DFT results

r²SCAN+rVV10 gives perovskite barium zirconium sulfide (300 K) a frequency below which heat is carried (50%) of 83 cm-1 and a frequency below which heat is carried (90%) of 159 cm-1.
DFT-r2SCAN gives SrNa2P4O12 (P4/nbm) (300 K) a frequency below which heat is carried (50%) of 61 cm-1 and a frequency below which heat is carried (90%) of 457 cm-1.
DFT-r2SCAN gives CuAlGeS4 (I-4) (at 300 K) a frequency below which heat is carried (50%) of 40 cm-1 and a frequency below which heat is carried (90%) of 70 cm-1.
DFT-r2SCAN predicts that Y6Ca2BaO12 (P-6) (300 K) has a frequency below which heat is carried (50%) of 72 cm-1 and a frequency below which heat is carried (90%) of 206 cm-1.
DFT-r2SCAN gives YGeF7 (P21/c) (at 600 K) a frequency below which heat is carried (50%) of 53 cm-1 and a frequency below which heat is carried (90%) of 197 cm-1.
r²SCAN+rVV10 gives In2Zn3Se6 (R3) (300 K) a frequency below which heat is carried (50%) of 30 cm-1 and a frequency below which heat is carried (90%) of 59 cm-1.
r²SCAN+rVV10 gives Bi3Se4Br (C2/m) (600 K) a frequency below which heat is carried (50%) of 22 cm-1 and a frequency below which heat is carried (90%) of 73 cm-1.
r²SCAN+U gives FeMgSiO4 (Pnma) (600 K) a frequency below which heat is carried (50%) of 81 cm-1 and a frequency below which heat is carried (90%) of 274 cm-1.
DFT-r2SCAN gives full-Heusler MnCo2Ge (300 K) a frequency below which heat is carried (50%) of 155 cm-1 and a frequency below which heat is carried (90%) of 226 cm-1.
DFT-r2SCAN predicts that AlCdNaF6 (Pnma) (300 K) has a frequency below which heat is carried (50%) of 53 cm-1 and a frequency below which heat is carried (90%) of 460 cm-1.
DFT-r2SCAN predicts that InScY2S6 (R3) (300 K) has a frequency below which heat is carried (50%) of 42 cm-1 and a frequency below which heat is carried (90%) of 113 cm-1.
DFT-r2SCAN gives RhBiSe (P213) (600 K) a frequency below which heat is carried (50%) of 49 cm-1 and a frequency below which heat is carried (90%) of 93 cm-1.
DFT-r2SCAN gives IrInSc2O8 (Cmmm) (300 K) a frequency below which heat is carried (50%) of 67 cm-1 and a frequency below which heat is carried (90%) of 184 cm-1.
DFT-r2SCAN predicts that ZnGa2SeS3 (P1) (at 300 K) has a frequency below which heat is carried (50%) of 47 cm-1 and a frequency below which heat is carried (90%) of 77 cm-1.
r²SCAN+rVV10 predicts that TiBa2Se4 (P21/m) (600 K) has a frequency below which heat is carried (50%) of 27 cm-1 and a frequency below which heat is carried (90%) of 104 cm-1.
DFT-r2SCAN predicts that MoCa3N4 (Pmn21) (600 K) has a frequency below which heat is carried (50%) of 67 cm-1 and a frequency below which heat is carried (90%) of 174 cm-1.
DFT-r2SCAN gives η-TiNi3 (P63/mmc) (at 600 K) a frequency below which heat is carried (50%) of 131 cm-1 and a frequency below which heat is carried (90%) of 215 cm-1.
DFT-r2SCAN predicts that chalcopyrite magnesium silicon phosphide (I-42d) (600 K) has a frequency below which heat is carried (50%) of 72 cm-1 and a frequency below which heat is carried (90%) of 199 cm-1.
r²SCAN+rVV10 predicts that BiYOS2 (P4/nmm) (300 K) has a frequency below which heat is carried (50%) of 77 cm-1 and a frequency below which heat is carried (90%) of 393 cm-1.
r²SCAN+rVV10 predicts that HgZn2Se3 (Cc) (at 300 K) has a frequency below which heat is carried (50%) of 24 cm-1 and a frequency below which heat is carried (90%) of 100 cm-1.
DFT-r2SCAN predicts that Mg2ZnSe2S (Cmc21) (at 600 K) has a frequency below which heat is carried (50%) of 42 cm-1 and a frequency below which heat is carried (90%) of 96 cm-1.
DFT-r2SCAN predicts that ω-zirconium (P6/mmm) (300 K) has a frequency below which heat is carried (50%) of 114 cm-1 and a frequency below which heat is carried (90%) of 155 cm-1.
r²SCAN+U predicts that MnMgCa3O6 (R-3c) (300 K) has a frequency below which heat is carried (50%) of 104 cm-1 and a frequency below which heat is carried (90%) of 269 cm-1.
DFT-r2SCAN gives Al4CdAs4S (R3m) (600 K) a frequency below which heat is carried (50%) of 76 cm-1 and a frequency below which heat is carried (90%) of 132 cm-1.